Formula & Case & Theory & Remark & Vertical transition level relative to the Si valence band maximum, q = 0 → -1 [eV] & Structural relaxation energy after vertical charging, q = 0 to q = -1 [eV] & Total mass-weighted displacement, 0/-1 [amu^½ Å] \\
\hline
H interstitial near the SiO$_2$/Si(001) interface (model 2) & 0.1 Å into the Si from interface 1, bonded to 2 Si at charge +1, bonded to 1 Si at charge -1 & HSE & one site in one model; a metastable level; includes a wider rearrangement of the stack; its rebonding leaves an atom further out short of a bond; this method missed its lab check & 1.03 & 0.36 & 3.0 \\